{"compound": "monoclinic Au8CuGe2", "space_group": "C2/m", "method": "r2SCAN", "mean interband ε2 from 800 to 2500 nm": 55}
{"compound": "monoclinic Sn2Ir2Ca2B", "space_group": "C2/m", "method": "r2SCAN", "mean interband ε2 from 800 to 2500 nm": 21}
{"compound": "HfCrAl5", "space_group": "P4/mmm", "method": "r2SCAN", "mean interband ε2 from 800 to 2500 nm": 21}
{"compound": "Ti2CdC", "space_group": "P63/mmc", "method": "r2SCAN", "mean interband ε2 from 800 to 2500 nm": 23}
{"compound": "ScZr3Ir2", "space_group": "Pmc21", "method": "r2SCAN", "mean interband ε2 from 800 to 2500 nm": 28}
{"compound": "monoclinic MoNb2Se6", "space_group": "C2/m", "method": "r²SCAN+rVV10", "mean interband ε2 from 800 to 2500 nm": 10}
{"compound": "TiIr", "space_group": "P4/mmm", "method": "r2SCAN", "mean interband ε2 from 800 to 2500 nm": 9.7}
{"compound": "monoclinic AlIn2Au8", "space_group": "C2/m", "method": "r2SCAN", "mean interband ε2 from 800 to 2500 nm": 56}
{"compound": "SrY2Ga6", "space_group": "P6/mmm", "method": "r2SCAN", "mean interband ε2 from 800 to 2500 nm": 17}
{"compound": "tetragonal AgMgSrGe2", "space_group": "I-4m2", "method": "r2SCAN", "mean interband ε2 from 800 to 2500 nm": 9.5}
{"compound": "tetragonal Zn4Pt5Mg", "space_group": "P4/mmm", "method": "r2SCAN", "mean interband ε2 from 800 to 2500 nm": 20}
{"compound": "rhombohedral SnInRh3Se2", "space_group": "R-3m", "method": "r2SCAN", "mean interband ε2 from 800 to 2500 nm": 28}
{"compound": "monoclinic Zr6Sb2N", "space_group": "C2/m", "method": "r2SCAN", "mean interband ε2 from 800 to 2500 nm": 30}
{"compound": "tetragonal Pd12Mg3Sb", "space_group": "P4/mmm", "method": "r2SCAN", "mean interband ε2 from 800 to 2500 nm": 49}
{"compound": "rhombohedral Pt2Ti5C3", "space_group": "R-3m", "method": "r2SCAN", "mean interband ε2 from 800 to 2500 nm": 33}
{"compound": "monoclinic Ir2Y3Ge4", "space_group": "C2/m", "method": "r2SCAN", "mean interband ε2 from 800 to 2500 nm": 31}